First-principles data

monoclinic MnFe6 (C2/m, monoclinic), (100) surface plane, d_slab = 10.1 Å; PBEsol (remark: doubtful); magnetic moment 1.34 μB/atom
W2Mo (Fmmm), (001) surface, 13.4 Å film; EAM (force field); surface energy 2.68 J/m2
InGa3P3As (P3m1), neutral Ga-on-As antisite, 32-atom cell, from the pure elements; LDA (remark: doubtful: it includes the strain energy of another functional's geometry); formation energy 1.55 eV
NaCuSe (P4/nmm), (100) surface, 4.0 Å film; PBE+D4 (remark: doubtful: it includes the strain energy of another functional's geometry); surface energy 0.58 J/m2